Simulation summary

r2SCAN on r2SCAN+rVV10 geometries predicts that a surface Ru atom (bonded to 9 Ru, and to N of the adsorbate; 1.1 Å below the adsorbate-free surface's top heavy atom) beside reacted SiH2(NMe2)2 (split into C4H12N2Si (on O and Ru) and 2 × H (on Ru)) on Ru(0001) with a quarter monolayer of atomic oxygen adsorbed at hcp hollows in a (2×2) arrangement (coverage 0.99 per nm²) (remark: other products may be lower) has a Ru Bader charge (ground state) of 0.14 e and a Bader atomic charge q(Ru) in the core-hole final state, hole charge counted of -0.16 e.